single Hf atom on freestanding 1T-ZrS2 monolayer with two S vacancies at nearest sites on opposite faces
functional: RPBE on r2SCAN+rVV10 geometries
remark: not checked against measurements; the empty opening is metastable; assumes that the spin changes freely
energy barrier for passing through the monolayer from the landing site: 1.71 eV

Mg adatom on free-standing graphene with a tetravacancy (one C and its three nearest neighbours removed)
functional: r2SCAN+rVV10
remark: not checked against measurements; leaving the opening costs more
energy barrier for passing through the monolayer from the landing site: 0.00 eV

single Rh atom on freestanding 1T-ZrS2 monolayer with two S vacancies at nearest sites on opposite faces
functional: r2SCAN+rVV10
remark: not checked against measurements; the empty opening is metastable; leaving the opening costs more
energy barrier for passing through the monolayer from the landing site: 1.24 eV

Rh adatom on a free-standing 1H-MoSe2 monolayer with a V_Se2 column vacancy (top and bottom Se of the same column missing)
functional: RPBE on r2SCAN+rVV10 geometries
remark: not checked against measurements; the saddle is unconfirmed; leaving the opening costs more
energy barrier for passing through the monolayer from the landing site: 1.68 eV

one In atom on suspended single-layer 1H-MoS2 with one O substituting for S on the upper side
functional: r2SCAN+rVV10
remark: not checked against measurements
through-layer migration barrier for an atom landing on the upper face, relative to its landing site: 6.87 eV
through-layer migration barrier for an atom landing on the lower face, relative to its landing site: 6.44 eV

single Ti atom on S-deficient freestanding monolayer 1H-MoS2, two neighbouring S atoms removed from the top surface
functional: r2SCAN+rVV10
remark: not checked against measurements; from below, a trap on the path costs more to leave
through-layer migration barrier for an atom landing on the upper face, relative to its landing site: 3.15 eV
through-layer migration barrier for an atom landing on the lower face, relative to its landing site: 1.37 eV

Re adatom on a free-standing 1H-WS2 monolayer with a V_S2 column vacancy (top and bottom S of the same column missing)
functional: r2SCAN+rVV10
remark: not checked against measurements; assumes that the spin changes freely; leaving the opening costs more
energy barrier for passing through the monolayer from the landing site: 2.93 eV

Fe adatom on a free-standing 1H-WS2 monolayer with a V_S2 column vacancy (top and bottom S of the same column missing)
functional: HSE06+rVV10 on r2SCAN+rVV10 geometries
remark: not checked against measurements
energy barrier for passing through the monolayer from the landing site: 3.87 eV